## monoclinic hafnia (space group P2₁/c, monoclinic), Ca-N pair (Ca(Hf)–N(O)), charge 0, spin 1/2, on the O site with 3 Hf at a mean 2.08 Å, about C1 symmetry, nucleus: O with 3 Hf at 2.02 to 2.12 Å, 2.61 Å from the atom with the most spin
HSE06 results
¹⁷O isotropic hyperfine coupling constant: -4.38 MHz
uniaxial hyperfine constant b of the oxygen-17 nucleus (A∥ = a + 2b): -2.70 MHz
¹⁷O quadrupole coupling constant: 0.74 MHz
EFG asymmetry parameter η: 0.51
N↑ − N↓ in the atom's Voronoi cell: 0.015 electrons
s-orbital spin population in the atom's PAW sphere: 0.001 electrons